DFT results

With HSE06 hybrid DFT, we obtain for Rb2CuAuI2Br4 (Fmmm) an average Br nearest-neighbor distance of 2.371 Å.
Calculations on AuAgCs<sub>2</sub>Br<sub>3</sub>Cl<sub>3</sub> (Fmm2) with r2SCAN meta-GGA yield an average Br nearest-neighbor distance of 2.503 Å.
With HSE06 hybrid DFT, we obtain for CaCs<sub>2</sub>Cl<sub>2</sub>IBr (Cmcm) an average Br nearest-neighbor distance of 2.876 Å.
Calculations on SnAl<sub>2</sub>I<sub>2</sub>Br<sub>4</sub> (P1) with HSE06+D3 yield an average Br nearest-neighbor distance of 2.349 Å.
With DFT (PBEsol), we obtain for the potassium bromide KBr<sub>2</sub> (C2/m) an average Br nearest-neighbor distance of 2.743 Å.